GGA-PBEsol gives IrTe2 (iridium ditelluride) [Pnnm, No. 58] a lowest optical phonon at the zone centre (negative if imaginary) of 74.79 cm⁻¹.
PET-OMat-S (machine-learned potential) gives VRe3P4 [Pmm2] a lowest optical phonon at the zone centre (negative if imaginary) of 88.87 cm⁻¹.
GGA-PBEsol gives rutile (titania) (remark: doubtful) a lowest optical phonon at the zone centre (negative if imaginary) of 83.88 cm⁻¹.
GGA-PBE gives CdZnTe2 [P-4m2] a lowest optical phonon at the zone centre (negative if imaginary) of 40.57 cm⁻¹.
PET-OMat-S (machine-learned potential) gives Sn2CSi5 [Cmm2] a lowest optical phonon at the zone centre (negative if imaginary) of 71.15 cm⁻¹.
GFN1-xTB (tight binding) predicts that SnSi9 [Imm2] has a lowest optical phonon at the zone centre (negative if imaginary) of 61.44 cm⁻¹.
GGA-PBEsol gives Ga2AlSb3 [P3m1, No. 156] a lowest optical phonon at the zone centre (negative if imaginary) of 28.25 cm⁻¹.
DFT-LDA predicts that a nanosheet of SnGeSe2 (-1% uniaxial strain along a shortest lattice vector) has a lowest optical phonon at the zone centre (negative if imaginary) of 63.44 cm⁻¹.
SevenNet-l3i5 (machine-learned potential) gives CaBe3O8 [R-3, No. 148] a lowest optical phonon at the zone centre (negative if imaginary) of -200.3 cm⁻¹.
GGA-PBEsol gives MgSnPbBr6 [P312, No. 149] a lowest optical phonon at the zone centre (negative if imaginary) of 16.74 cm⁻¹, a mean electronic relative permittivity of 5.255 and a long-wavelength refractive index (mean over directions) of 2.292.
PET-OMat-S (machine-learned potential) predicts that In2GaSb3 [I-4m2] has a lowest optical phonon at the zone centre (negative if imaginary) of 35.87 cm⁻¹.
PET-OMat-S (machine-learned potential) predicts that FeB-type TiSi [Pnma] (-0.5% uniaxial strain along [010]) has a lowest optical phonon at the zone centre (negative if imaginary) of 167.6 cm⁻¹.